4H-silicon carbide, substitutional Ti on the Si site adjacent to a Si antisite on the C site, 4H host, defect with charge +3 and Cs point-group symmetry / PBEsol at r2SCAN's lattice (remark: the ground state's spin is unsure) / average Si–C bond length over 3 bonds to the defect Si: 1.855 Å